{"formula": "Σ3 [1-10] (774)/(558) asymmetrical tilt grain boundary in bcc molybdenum", "xc": "DFT (r2SCAN)", "site-to-nucleus distance of the largest interstitial site [angstrom]": 2.13}
{"formula": "Σ83 coincidence site lattice (119)[1-10] symmetric tilt boundary in fcc Cu", "xc": "DFT (r2SCAN)", "remark": "may depend on the cell's size", "site-to-nucleus distance of the largest interstitial site [angstrom]": 1.92}
{"formula": "asymmetric 92° grain boundary (1 1 1)/(-1 5 -4) in C49 ZrSi2", "xc": "DFT (r2SCAN)", "remark": "a lower structure may exist", "site-to-nucleus distance of the largest interstitial site [angstrom]": 2.45}
{"formula": "Σ9 (771)/(-5-57)[1-10] asymmetric tilt grain boundary in diamond-cubic C", "xc": "DFT (r2SCAN)", "remark": "a lower structure may exist", "site-to-nucleus distance of the largest interstitial site [angstrom]": 1.85}
{"formula": "the Σ73 (981)[-111] symmetric tilt grain boundary in fcc Ir", "xc": "DFT (r2SCAN)", "remark": "a lower structure may exist", "site-to-nucleus distance of the largest interstitial site [angstrom]": 2.16}
{"formula": "Σ3 [1-10] asymmetric tilt grain boundary with (331)/(5 5 11) boundary planes in fcc Al", "xc": "DFT (r2SCAN)", "site-to-nucleus distance of the largest interstitial site [angstrom]": 2.14}
{"formula": "Si-rich antiphase boundary on (0 0 1) with displacement vector 1/3[0 0 -1] in C11b MoSi2", "xc": "DFT (r2SCAN)", "site-to-nucleus distance of the largest interstitial site [angstrom]": 1.73}
{"formula": "the (301)[010] symmetric tilt grain boundary in C11b WSi2", "xc": "DFT (r2SCAN)", "site-to-nucleus distance of the largest interstitial site [angstrom]": 2.10}
{"formula": "(22-45) twin boundary in WC-type MoP", "xc": "DFT (r2SCAN)", "site-to-nucleus distance of the largest interstitial site [angstrom]": 2.13}
{"formula": "asymmetric 33.6° grain boundary (-2 -13 5)/(-3 -3 2) (Σ33) in CsCl-type RhAl", "xc": "DFT (r2SCAN)", "site-to-nucleus distance of the largest interstitial site [angstrom]": 2.08}
{"formula": "Σ15 (5-12)[11-2] symmetric tilt grain boundary in L12 Al3Sc", "xc": "DFT (r2SCAN)", "site-to-nucleus distance of the largest interstitial site [angstrom]": 2.46}
{"formula": "[1-100] symmetric tilt grain boundary with (11-23) boundary plane in hcp Os", "xc": "DFT (r2SCAN)", "site-to-nucleus distance of the largest interstitial site [angstrom]": 2.10}
{"formula": "Σ3 [1-10] symmetric tilt GB with (111) boundary plane in fcc Rh", "xc": "DFT (r2SCAN)", "site-to-nucleus distance of the largest interstitial site [angstrom]": 1.90}
{"formula": "Σ41 (910)[001] symmetric tilt grain boundary in bcc W", "xc": "DFT (r2SCAN)", "remark": "may depend on the cell's size", "site-to-nucleus distance of the largest interstitial site [angstrom]": 2.38}